At the DD-PBE0 on HSE06 geometries level, the (Ga_Si + Li_i) complex in α-quartz silica (P3_221) (charge -1, spin 1/2, about C1 symmetry, nucleus: O with 1 Si at 1.58 Å, 1 Li at 1.80 Å and 1 Ga at 2.11 Å, 2.11 Å from the atom with the most spin) (remark: this charge is never the stable one) shows a ¹⁷O A_iso of -154 MHz, an A_dip(¹⁷O) (A∥ = A_iso + 2A_dip) of -21.0 MHz, a ¹⁷O NQCC of -2.78 MHz and an integrated spin magnetization in the atom's Voronoi volume of 0.141 electrons. According to r2SCAN, the 18 Zn atoms in amorphous In-Ga-Zn oxide (In:Ga:Zn = 1:2:1) (defect-free, quenched sample 7) (remark: not checked against measurements; a learned potential made the glass) has a standard deviation of the initial-state Zn 1s core-level shift across atoms of 0.27 eV, a lowest initial-state Zn 1s core-level shift (CLS) with respect to the mean binding energy of -0.72 eV and a ΔBE_max(Zn 1s) (initial-state approximation, referenced to the site average) of 0.40 eV. At the optB88-vdW//rev-vdW-DF2 level, atomic C adsorbed on Mo(110) precovered with 2.3 acac per nm² (1.75 nm² cell, acac: acetylacetonate) (remark: the same calculation in rev-vdW-DF2 missed its lab check on clean surfaces; the layer has a lower arrangement that the search missed) shows a ΔE_f [CH4(g)/H2(g) reference] of 0.79 eV. According to r2SCAN, the 13 O atoms (those within 4 Å of the defect) at interstitial H (charge -1; as H on metal; nearest metals Ga at 1.6 Å, Ga at 2.7 Å, Zn at 2.8 Å, Zn at 3.0 Å and Ga at 3.0 Å) in amorphous Ga-Zn oxide (Ga:Zn = 2:1) (remark: not checked against measurements; a learned potential made the glass; usually not the lowest form at this charge; includes a lasting rearrangement of the glass; without the cell's charged background, about 0.2 eV higher per unit of positive charge) has a mean O 1s ΔBE (initial state, same atoms, defective minus defect-free) of -0.12 eV. According to ωB97M-V without VV10//ωB97X-D3(BJ), gaseous Ru(vtms)(CO)4 (name: tetracarbonyl(vinyltrimethylsilane)ruthenium) has a molecular dipole moment of 0.94 D. According to r2SCAN, Pd_i in zinc-blende indium phosphide (F-43m) (most stable configuration on the diffusion path) (remark: this method missed its lab check) has a relaxation volume ΔV_rel of the 0 charge state of 9.8 Å³. At the r2SCAN with half a core hole level, an O atom (neighbours Ga at 1.86 Å (which has 4 O), Ga at 1.96 Å (5 O), Ga at 2.17 Å (5 O), In at 2.28 Å (7 O)) in amorphous In-Ga-O with In:Ga = 1:2 (quenched structure 1, no defects, broadening of 1 eV, energy axis shifted so the ZnO peak matches experiment) (remark: such values missed their lab check; a learned potential made the glass) shows an O K-edge onset energy (σ = 0.25 Mb) of 532.81 eV, a normalized first moment of the O K-edge XAS spectrum over 528–548 eV of 539.26 eV, an energy of the 1st of 4 peaks in the oxygen K-edge X-ray absorption spectrum of 535.1 eV, an energy position of oxygen K-edge XANES peak 2 of 4 of 536.7 eV, an O K-edge XANES peak position (peak 3 of 4) of 538.9 eV and a photon energy of the 4th of 4 absorption maxima at the oxygen K edge of 542.9 eV. At the r2SCAN level, a single N atom inserted into amorphous Ti35Al15N50 (in one cell, at the highest saddle of the easiest endless path, with nearby atoms Al 1.87, Ti 1.91, Ti 1.91, Ti 2.19 Å away) (remark: a learned potential made the glass; no mode is imaginary here, as the unstable one also moves the host) shows a lowest of the three local vibrational mode (LVM) frequencies of N in the frozen host of 304 1/cm, a frozen-host N vibrational frequency ν_2 (second of three in ascending order) of 604 1/cm and a wavenumber of the highest of three localised nitrogen modes in a rigid host of 744 1/cm. According to r2SCAN on HSE06 geometries, the (Al_Si + P_Si) complex in hafnium silicate (HfSiO4) (I4_1/amd) (charge +1, spin 1/2, about Cs symmetry, nucleus: Hf with 8 O at 2.06 to 2.29 Å, 2.2 Å from the atom with the most spin) has an integrated spin magnetization in the atom's Voronoi volume of -0.010 electrons. At the HSE06 on r2SCAN+rVV10 geometries level, polar orthorhombic (Pca21) HfO2 with Sr on 6.25% of the cation sites and compensating vacancies on 3.12% of the O sites ((001) thin film, in-plane biaxial strain -2%, one Hf30Sr2O62 quasirandom supercell, homogeneous ferroelectric switching along the Pbcm path in which O²⁻ penetrates the cation planes) shows a computed E_gap (at the transition state) of 4.9 eV. At the rev-vdW-DF2 level, the transition state for diffusion of S into the stepped Ir(211) surface (between the most stable absorbed states of S at depths ≤ 2.15 Å and 2.15–4.3 Å, at 1.4 atoms/nm²) (remark: the saddle leads to a state with a displaced host atom) shows a lower frequency of the two S modes orthogonal to the reaction coordinate in a rigid host of 425 1/cm and a S vibrational frequency (higher of two transverse modes, frozen lattice) of 475 1/cm. At the optB86b-vdW on r2SCAN geometries level, vacancy-mediated migration of chromium in osmium (Os) (P6_3/mmc) (occupying the Os lattice site, associated with a missing Os atom) (remark: not checked against measurements) shows a barrier to migration parallel to the (001) plane of 2.90 eV, an upper bound on the migration barrier for three-dimensional diffusion of 2.90 eV, a peak energy of the highest impurity–vacancy exchange step, measured from the most strongly bound impurity–vacancy pair of 2.05 eV and an E_b(solute–vacancy), with E_b > 0 for attraction of -0.05 eV. According to HSE06 on r2SCAN geometries, a Zn atom (bonded to 4 O at 1.91 to 2.22 Å) in amorphous Ga-Zn-O with Ga:Zn = 1:1 (quenched structure 8, no defects) (remark: such values missed their lab check; a learned potential made the glass) has a ⁶⁷Zn quadrupole coupling constant (C_Q) of 26.4 MHz. At the r2SCAN on HSE06 geometries level, Bi on Ge's site next to a vacancy of Ge in diamond-cubic Ge (Fd-3m) (at the measured lattice, charge 0, spin 1/2, about Cs symmetry, nucleus: Ge with 4 Ge at 2.44 to 2.46 Å, 4.18 Å from the atom with the most spin, mean of 2 alike) (remark: probably depends on the cell's size; sensitive to the k-mesh; rough, as it's sensitive to the k-mesh; the isotropic part lacks core polarization) shows an isotropic hyperfine coupling A_iso of the ⁷³Ge nucleus of -4.07 MHz and a b(⁷³Ge) (hyperfine tensor with A∥ = a + 2b) of -1.18 MHz. At the r2SCAN level, an O atom (bonded to 2 Ga at 1.83 to 1.88 Å) in amorphous In-Ga-Zn oxide (In:Ga:Zn = 1:4:1) (defect-free, quenched sample 7) (remark: such values missed their lab check; a learned potential made the glass) shows a ¹⁷O quadrupolar coupling constant C_Q of 6.34 MHz and an electric field gradient asymmetry parameter of 0.67. According to RPBE, S at the asymmetric 60° grain boundary (-9 3 4)/(-5 -1 20) in C11b MoSi2 (lowest-energy configuration found, 3.32 solute atoms/nm²) (remark: not checked against measurements; the solute changed the boundary's structure; counted from an added atom in the bulk, though it's lower there on a host's site; may not be converged with the cell's size; a lower structure may exist) has a segregation energy from an interstitial site in bulk MoSi2 (negative if bound) (mean per solute atom) of -6.09 eV. According to HSE06, the (Ga_Hf + W_Hf) complex in HZO (HfZrO4) (Pc) (polar orthorhombic phase, Hf and Zr in alternate (001) planes, charge 0, spin 1/2, about C1 symmetry, nucleus: Hf with 7 O at 2.02 to 2.27 Å, 3.77 Å from the atom with the most spin) (remark: hardly checked against measurements for such a metal; the isotropic part lacks core polarization) has a ¹⁷⁷Hf A-tensor eigenvalue of smallest magnitude of 3.10 MHz, an intermediate-magnitude principal value of the ¹⁷⁷Hf hyperfine tensor of 3.24 MHz and a ¹⁷⁷Hf principal hyperfine coupling constant (largest in magnitude) of 4.19 MHz. At the r2SCAN+rVV10 level, the band of the umbrella of CH3 bonded to Si (3 modes per cell) at the reacting site after the step Si-H* + SiMe3(NMe2) → Si-SiMe3* + HNMe2 on Si(111) slab with a single H atom adsorbed on every top-layer atom (supercell cross-section 1.2 nm²) (remark: not checked against measurements; the product may have lower forms) shows an I_IR per cell (E ⊥ surface) of 3.1 km/mol. According to rev-vdW-DF2, Al(iPr-amd) adsorbed on Al-terminated Ni2Al3(10-11) (iPr-amd: N,N'-diisopropylacetamidinate) has a q_Bader(ads) of -1.69 e, a work-function difference between the surface with and without the adsorbate, one adsorbate per 1.93 nm² of -0.58 eV and a highest-frequency harmonic mode of the adsorbate of 3025 1/cm. According to r2SCAN ΔSCF on r2SCAN+rVV10 geometries, an N atom (in C6H18HfN3; bonded to 2 C and Hf) of the adsorbed product of the step Hf(NMe2)4 → Hf(NMe2)3* + NMe2* on clean (110) surface of tantalum (0.81 nm⁻² coverage) (remark: not checked against measurements; the product may have lower forms) has a N 1s BE shift (initial-state only, adsorbate-free surface WF added, vs. N bound to 2 C and Hf in Hf(NMe2)4 gas) of 1.87 eV. At the B3LYP-D4/C-PCM level, the second transition state in the aqueous cleavage of the Si-O bond of Si(CH3)(OH)2-OH (a cluster model of a low-k organosilicate) by water (helped by H3PO4) (3 further explicit waters, etchant at 1 mol/L, associative path; at this point: Si-O breaks and 2 H transfers) shows a Si-O bond distance (bond to the leaving group) of 2.033 Å and an imaginary frequency magnitude of 296 1/cm. At the r2SCAN-D4/SMD//B3LYP-D4 level, the oxidation of the Si-Si bond in the silicon cluster model SiF3-SiH2SiH3 by H2O2 in aqueous solution (microsolvated by 3 additional H2O, c(etchant) = 1 mol/L, oxidation in multiple steps) (remark: this method missed its lab check; the change with temperature is unreliable) shows a log10 of the per-bond transition state theory rate in s⁻¹ at 80 °C in 1 M etchant of 7.6. According to HSE06 ΔSCF on r2SCAN geometries, a metal with a share of the trapped electrons at an O vacancy (charge 0) in amorphous 2:3:1 indium-gallium-zinc oxide (remark: not checked against measurements; a learned potential made the glass; some sites may ionize in a larger cell; some sites include a lasting rearrangement of the glass) has an In 3d core-level shift (CLS) averaged over the 5 sites with 5 O as bonded neighbours and referenced to the mean In binding energy in the defect-free film of -0.47 eV. At the r2SCAN on HSE06 geometries level, Al on Hf's site next to Ta on Hf's site in HfO2 (Pca21) (charge +1, spin 1/2, about C1 symmetry, nucleus: O with 3 Hf at 2.02 to 2.22 Å, 2.68 Å from the atom with the most spin) (remark: the electron may be partly the host's own) shows a ¹⁷O NQCC of 1.78 MHz and an integrated spin magnetization in the atom's Voronoi volume of 0.066 electrons. At the rev-vdW-DF2 level, the reaction Ru(acac)3* → Ru(CH3C(O)CC(CH3)O)(acac)2* + H* on Al-terminated RuAl(100) precovered with 2.5 CH3 per nm² (1.61 nm² cell, acac: acetylacetonate) shows a breaking C-H bond distance at the TS of 1.48 Å, a transition-state imaginary-mode wavenumber with immobile slab atoms, sign dropped of 1175 1/cm, a net Bader charge on the adsorbate in the activated complex of -3.03 e and a change in forward activation energy on including zero-point energy of -0.19 eV. At the PBEsol on r2SCAN+rVV10 geometries level, perovskite BaZrO3 with 1 La and 1 Na both substituting for Ba per 8 formula units (most favorable arrangement found, cell and ions relaxed, space group P-4m2, referred to pseudo-cubic axes a ≤ b ≤ c) (remark: not checked against measurements) shows an average BEC of La along a of 4.25 e, a mean La BEC along b of 4.25 e, a mean Z*_cc(La) of 4.00 e, an average BEC of Zr along a of 6.10 e, a mean Zr BEC along b of 6.10 e and a mean Z*_cc(Zr) of 5.87 e. At the optB86b-vdW on r2SCAN geometries level, vacancy-mediated migration of iridium in hafnium diboride (HfB2) (P6/mmm) (occupying the Hf lattice site, associated with a missing Hf atom) (remark: not checked against measurements; activation energies built on it missed their lab check) shows a barrier to migration parallel to the (001) plane of 5.04 eV, an upper bound on the migration barrier for three-dimensional diffusion of 8.39 eV and a peak energy of the highest impurity–vacancy exchange step, measured from the most strongly bound impurity–vacancy pair of 2.71 eV. At the HSE06 level, Ga on Al's site near the interface of amorphous Al2O3 on amorphous InGaZnO4 (0.4 Å into the amorphous Al2O3 from interface 2, at a site bonded to 4 O, Fermi level at the VBM of amorphous InGaZnO4, against α-Ga and fcc Al) (remark: one site in one model; a hybrid's energy for a metal is a doubtful reference; not checked against measurements) shows a formation energy, charge state 0 of 3.02 eV. At the binary-encounter-Bethe (BEB) theory on G0W0 levels//ωB97X-D3(BJ) level, gaseous Ru(cod)(CO)2 (name: dicarbonyl(1,5-cyclooctadiene)ruthenium) (remark: not checked against measurements) shows an electron-impact total ionization cross section (TICS) at 50 eV of 33.0 Å², an electron-impact total ionization cross section (TICS) at 70 eV of 34.9 Å², an electron-impact total ionization cross section (TICS) at 100 eV of 34.1 Å², an electron-impact total ionization cross section (TICS) at 200 eV of 27.3 Å², an electron-impact total ionization cross section (TICS) at 500 eV of 16.2 Å² and an electron-impact total ionization cross section (TICS) at 1000 eV of 9.85 Å². According to RPBE, an isolated Zn adatom at the B-type step (triangular microfacet) on Ag(111) (remark: the same calculation in r2SCAN+rVV10 missed its lab check on barriers) has a diffusion barrier for hops on the terrace above the step of 0.049 eV, an activation energy for adatom hopping along the foot of the step of 0.166 eV, an E_hop for descent over the step (from the upper edge) of 0.069 eV, a Schwoebel barrier for hopping over the step edge (descent saddle less terrace saddle) of 0.007 eV, a push-out barrier for step descent, from the upper edge of 0.107 eV and an ES barrier for descent by exchange, E_saddle(step) − E_saddle(terrace) of 0.046 eV. At the RPBE level, Nb at the coincidence interface of Ru(0001) with O-terminated α-quartz SiO2(0001) (one solute atom per 0.82 nm², matched at 13:4 surface cells, rotated by 13.9°, SiO2 strained by -0.9% and -0.9%) (remark: the same calculation in r2SCAN missed its lab check; an idealized interface, with no sites tried inside the SiO2; may depend strongly on the coverage; the fracture surfaces are metastable; the bare oxygen-rich face may have a lower form) shows a Rice-Wang strengthening energy per solute atom (positive = strengthening, negative = embrittling), solute remaining on the Ru surface of 1.65 eV. According to HSE06, Ag on Zr's site in monoclinic ZrO2 (P21/c) (charge -2, spin 1/2, about C1 symmetry, nucleus: O with 4 Zr at 2.12 to 2.28 Å, 4.49 Å from the atom with the most spin) has a p-projected spin magnetization within the atom's PAW sphere of 0.009 electrons.